{"compound": "amorphous InGaZnO4", "system": "In atom (neighbours O at 2.09, 2.11, 2.12, 2.25 and 2.28 Å; nearest metal Zn at 3.06 Å; 4.1 Å from the defect) at an O vacancy holding one H (charge 0; as H on metal; the missing O was bonded to 1 In, 1 Ga and 2 Zn; nearest metals Ga at 2.0 Å, Zn at 2.2 Å, In at 2.3 Å, Zn at 2.4 Å and In at 3.5 Å)", "method": "r2SCAN", "remark": "not checked against measurements; a learned potential made the glass; it may ionize in a larger cell; this method's Ga and In couplings were 30 to 70% too small in two measured radicals; the isotropic part lacks core polarization; this form is never the stable one in HSE06", "isotropic hyperfine interaction with the indium-115 nucleus [MHz]": 219, "¹¹⁵In A-tensor principal value (smallest by absolute value) [MHz]": 215, "¹¹⁵In A-tensor principal value (middle by absolute value) [MHz]": 216, "¹¹⁵In hyperfine interaction along the principal axis of strongest coupling [MHz]": 226}